Computed values

| formula | space group | system | theory | remark | result |
|---|---|---|---|---|---|
| Li3NbO4 | No. 139 | at p = 4.5 GPa | GW (G0W0@PBEsol) | - | calculated bandgap energy 2.81 eV |
| AlB2-type TaB2 | P6/mmm | - | LDA (VWN) | - | density of electronic states g(E) within roughly 0.4 eV on either side of the Fermi level 0.332 states/eV per atom |
| WVTe4 | No. 187 | - | rVV10 | - | bulk modulus 37 GPa |
| CuPd2Sn | No. 225 | - | PET-OMat-S (machine-learned potential) | - | formation enthalpy -0.39 eV/atom |
| AgHg2InSe4 | No. 121 | - | LDA | - | formation enthalpy -0.28 eV/atom |
| BaSrMgMoO6 | No. 216 | at p = 5 GPa | r²SCAN | - | low-frequency dielectric constant 23.4 |
| Ca2Mg2PAsI2 | No. 10 | - | N12 | - | effective mass of electrons 0.29 m_0 |
| Be2SSe | I-42d | -0.8% uniaxial strain along [100] | r²SCAN | - | energy relative to the unstrained structure 0.384 meV per atom; uniaxial tensile stress (negative in compression) -0.915 GPa |
| Ac2Lu2TeS5 | No. 38 | - | GGA-PBEsol | doubtful: the gap is so narrow that the bands may be crossed or inverted | calculated bandgap energy 0.06 eV |
| Zn4HgSTe4 | No. 160 | - | r2SCAN+D4 | - | mean atomic volume 27.6 A^3/atom |
| L12 PtPd3 | No. 221 | - | PBEsol+DMFT | - | maximum dynamically screened moment of a d shell in the paramagnetic state 0.089 Bohr magnetons; largest instantaneous d-electron local moment 0.740 Bohr magnetons; quasi-particle mass in units of the bare band mass 1.117 |
| Au2InGaS4 | I-4 | - | optB88-vdW | without LO-TO splitting | highest optical phonon frequency at Γ 314 cm-1 |